[r²SCAN] amorphous In-Ga oxide (In:Ga = 1:5), Ga atom (bonded to 5 O at 1.90 to 2.14 Å), defect-free, quenched sample 4 (remark: such values missed their lab check; a learned potential made the glass): ⁷¹Ga QCC (C_Q) = 27.0 MHz, quadrupolar asymmetry = 0.43